DFT results

| crystal | space group | system | theory | remark | result | experimental value |
|---|---|---|---|---|---|---|
| ordered In$_{0.5}$Ga$_{0.5}$ (1 1 0) surface | Pm$\bar{3}$m, No. 221 | 12.5 Å film | DFT-PBE | doubtful: it includes the strain energy of another functional's geometry | γ$_{surf}$ 0.35 J/m² | - |
| rhombohedral TiAlO₃ | R3c, No. 161 | - | optB86b-vdW | - | net magnetic moment μ 0.20 Bohr magnetons per atom | - |
| Zr$_{3}$CN$_{2}$ | P$\bar{3}$m1, No. 164 | neutral antisite N on the C sublattice, 24-atom cell | DFT-PBE | - | N(E) within ~0.4 eV of E$_{F}$ 0.299 states/eV per atom | - |
| Ga2AlSb3 | C2221 | - | r2SCAN+D3(BJ)-ATM | doubtful: it includes the strain energy of another functional's geometry | heat of formation -0.22 eV atom⁻¹ | - |
| ordered Mg$_{0.25}$Zn$_{0.125}$Cd$_{0.625}$O | Pm, No. 6 | - | WC | - | heat of formation -1.51 eV atom⁻¹ | - |
| PbSnSTe | R3m, No. 160 | - | DFT-PBE | - | theoretical direct band gap 0.153 eV | - |
| rhombohedral aluminum fluoride | - | Ga replacing Al, 1 in 8 | PBE+D3 | doubtful: it includes the strain energy of another functional's geometry | substitutional energy 3.95 eV | - |
| aluminum chloride | C2/m, No. 12 | 2D sheet, 2 layers | rev-vdW-DF2 | - | theoretical direct band gap 5.323 eV | - |
| B20 chromium monosilicide (0 0 1) surface | - | 11.4 Å film | DFT-PBEsol | doubtful | workfunction 4.45 eV | CrSi (P213): work function = 3.47 eV (298 K) |
| cubic cobalt diselenide (0 0 1) surface | Pa$\bar{3}$, No. 205 | 5.8 Å film | DFT-r2SCAN | - | E$_{vac}$ − E$_{CBM}$ 4.75 eV | - |
| half-Heusler ScAuSn (1 1 0) surface | F$\bar{4}$3m, No. 216 | 6.9 Å film | DFT (LDA) | - | workfunction 4.32 eV | - |
| ordered Na$_{0.5}$Li$_{0.5}$NbBr$_{6}$ | Pc, No. 7 | - | PBE+D3(BJ) | - | unit-cell edge length a 6.552 angstrom; lattice constant b 7.104 angstrom; cell length c 19.75 angstrom; ρ$_{calc}$ 4.244 g cm⁻³; mean nearest-neighbor separation 2.551 angstrom; interaxial angle β in the conventional cell 90.88 deg | - |
| K$_{8}$TiPbO$_{8}$ | P1, No. 1 | - | AM05 | - | ΔE$_{mix}$ vs. P$\bar{1}$ K$_{4}$PbO$_{4}$ and P$\bar{1}$ K$_{4}$TiO$_{4}$ 5.055 meV per atom | - |
| yttrium orthoaluminate (11$\bar{2}$0) surface | R$\bar{3}$c, No. 167 | 8.0 Å film | DFT-PBE | - | E$_{vac}$ − E$_{CBM}$ 2.50 eV | - |
| ScTaC$_{2}$ | R$\bar{3}$m, No. 166 | - | DFT-PBEsol | - | unit-cell edge length a 3.173 angstrom; cell length c 15.79 angstrom; ρ$_{calc}$ 9.046 g cm⁻³; mean nearest-neighbor separation 2.234 angstrom; shortest nearest-neighbor distance 2.212 angstrom | - |
| AlBSbAs | Pm | - | MACE-MPA-0 (machine-learned potential) | - | volume per atom 20.9 Å^3/atom | - |
| Zr$_{5}$CN$_{4}$ (1 0 0) surface | C2/m, No. 12 | 18.7 Å film | DFT-PBEsol | - | γ$_{surf}$ 2.85 J/m² | - |
| ordered ZnSe$_{0.2}$Te$_{0.8}$ | R3m, No. 160 | - | DFT-PBEsol | - | directional harmonic mean hole mass ⟨1/m$_{h}$*⟩⁻¹ 0.190 mₑ; Hill-averaged shear modulus G$_{H}$ 24.56 GPa; Young's modulus (Voigt–Reuss–Hill average) 63.77 GPa; elastic modulus C$_{11}$ 90.60 GPa; elastic modulus C$_{12}$ 35.88 GPa | - |
| rock-salt HfC | Fm-3m | neutral B interstitial, 32-atom cell, Hf-rich | MACE-MPA-0 (machine-learned potential) | - | defect formation enthalpy ΔH$_{f}$ 2.48 eV | - |
| ordered In$_{0.5}$Ga$_{0.5}$P | Cm, No. 8 | - | GFN1-xTB (tight binding) | - | volume per atom 24.0 Å^3/atom | - |
| BiSbSeTe2 | C2/m | sheet, 1 layer | rSCAN | - | valence band maximum below the vacuum level 5.31 eV | - |
| HgZnSSe | R3m | neutral S vacancy, 28-atom cell, from the pure elements | PET-OMat-S (machine-learned potential) | - | defect formation enthalpy ΔH$_{f}$ 1.24 eV | - |
| ordered In$_{0.5}$Ga$_{0.5}$Se | P6$_{3}$mc, No. 186 | 2D sheet, 4 layers | PBE+D3(BJ) | doubtful | valence band maximum below the vacuum level 5.00 eV | - |
| bcc molybdenum (1 1 0) surface | - | 11.2 Å film | DFT-PBE | - | γ$_{surf}$ 2.86 J/m² | Mo (Im-3m): mean surface energy = 1.96 J/m² (solid at melting point) |